Computed values

formula, symmetry, case, functional, remark, result
Cs₂SiP₂, Ibam, -, GGA-PBEsol, -, ΔH_f -0.53 eV per atom
RhCu₂Al₃, Cmmm, -, GGA-PBEsol, -, room-temperature resistivity 9.1 μΩ-cm
CsRbAuBr, F-43m, -, r²SCAN, -, directionally averaged hole effective mass (harmonic mean) 1.377 m_0
IrAuCu₂, R3m, at the lattice parameters of NiAuCu₂, r2SCAN+rVV10, -, mean density of states in a window of roughly ±0.2 eV centred on E_F 0.569 states/eV per atom; mean carrier speed at the Fermi energy 4.627 10⁵ m/s
TiPdZn2, F-43m, -, GGA-PBEsol, -, bulk modulus 146 GPa
lithium iron dioxide, P2/c, -, HSE, -, magnetic moment per atom 0.00 μB per atom
Ag₃Ga, Pm-3m, -, SCAN, -, ΔH_f 0.03 eV per atom
HfAu₄Al, Cmmm, -, HSE03, -, mean density of states in a window of roughly ±0.2 eV centred on E_F 0.133 states/eV per atom
NaLa₂CsTe₄, P2/m, -, vdW-DF3-opt2, -, directionally averaged hole effective mass (harmonic mean) 0.482 m_0; Voigt–Reuss–Hill shear modulus 14.01 GPa; isotropic Young's modulus in the Voigt–Reuss–Hill (VRH) scheme 35.93 GPa; ν (Hill average) 0.282; polycrystalline longitudinal sound velocity 3.038 km/s
Ti₃MoCu₂, P4/mmm, -, r2SCAN+rVV10, -, mean density of states in a window of roughly ±0.4 eV centred on E_F 1.063 states/eV per atom
Ba₄SeS₂Te, Pmmm, -, BEEF-vdW, -, atomic volume 37.7 Å³/atom
IrCu4Al3, P3m1, -, MACE-MPA-0 (machine-learned potential), without LO-TO splitting, maximum zone-center phonon frequency (no LO-TO splitting) 316 1/cm
TiNb, I4/mmm, -, SG4, -, atomic volume 17.0 Å³/atom
Pt2Zn4AlSi, P-6m2, -, SevenNet-l3i5 (machine-learned potential), -, ΔH_f -0.48 eV per atom
Sr₂CuInO₃Te, P4/nmm, -, HSE, -, lowest optical phonon frequency at Γ (imaginary shown as negative) -76.36 1/cm
AgCuAl2, I-4m2, on the lattice of AgCuZn2, HSE, -, mean density of states in a window of roughly ±0.2 eV centred on E_F 0.286 states/eV per atom; mean carrier speed at the Fermi energy 10.47 10⁵ m/s
Ba₂Au₄ZnGaIn₂, C222, +2% (001) biaxial strain, MACE-MPA-0 (machine-learned potential), -, strain-induced change in total energy 3.340 meV/atom; mean biaxial stress (tension positive) 1.055 GPa
HfNiCuIn, F-43m, -1% (001) biaxial strain, MS0, -, atomic volume 15.1 Å³/atom
Y₃C₂, C2/m, -, GGA-PBEsol, -, mean density of states in a window of roughly ±0.4 eV centred on E_F 0.489 states/eV per atom
CsK₂TlCl₄, P2/m, -, LDA, -, directionally averaged hole effective mass (harmonic mean) 1.393 m_0
Ca₂NI, P6₃/mmc, under 0.5 GPa, GGA-PBEsol, without LO-TO splitting, maximum zone-center phonon frequency (no LO-TO splitting) 467 1/cm
MgHg₃Se₂Te₂, Cmm2, -, GGA-PBEsol, -, ΔH_f -0.36 eV per atom
ZrNbIn, I4mm, -, rev-vdW-DF2, -, calculated electronic band gap 0.00 eV
Ga3NPSb, P3m1, -, HSEsol, -, mean density of states in a window of roughly ±0.2 eV centred on E_F 0.078 states/eV per atom; Voigt–Reuss–Hill shear modulus 22.65 GPa; isotropic Young's modulus in the Voigt–Reuss–Hill (VRH) scheme 62.51 GPa; elastic constant C11 104.4 GPa; elastic constant C12 83.86 GPa; elastic constant C13 56.68 GPa
CuSnS₃, R-3, "-2.25% uniaxial deformation along [0001], cell otherwise fixed", HSE06+D3(BJ), -, mean density of states in a window of roughly ±0.2 eV centred on E_F 0.506 states/eV per atom
Cs₂CaH₂F₂, I4/mmm, under 2 GPa, PBE0+SOC, -, atomic volume 21.3 Å³/atom
Zr₂CTe, P6₃/mmc, at the lattice parameters of Zr₂BTe, HSE, -, calculated electronic band gap 0.00 eV
Hg2SnGeP4, I-4, -, mBEEF, -, ΔH_f 0.02 eV per atom
Sr₂Cu₃Ge, R-3m, at the lattice parameters of Sr₂Pd₃Ge, rMS-RPBEl, -, mean density of states in a window of roughly ±0.2 eV centred on E_F 0.403 states/eV per atom
BaAg₂P₂, I4/mmm, at the lattice parameters of BaCu₂P₂, r²SCAN, -, mean density of states in a window of roughly ±0.2 eV centred on E_F 0.461 states/eV per atom; isotropically averaged Drude plasma energy 4.230 eV; Drude plasma frequency for light polarized in the basal plane 4.370 eV; c-axis Drude plasma frequency 3.933 eV; direction-averaged ρλ 14.78 10⁻¹⁶ Ω m²; (ρλ)_ab 14.09 10⁻¹⁶ Ω m²
TeSe₂, C2/m, [001] axis strained uniaxially by -1%, optPBE-vdW, -, strain-induced change in total energy 0.320 meV/atom; axial stress under uniaxial loading (tensile positive) -0.360 GPa
CaPtCN, P4/nmm, -, GGA-PBEsol, -, mean density of states in a window of roughly ±0.2 eV centred on E_F 0.203 states/eV per atom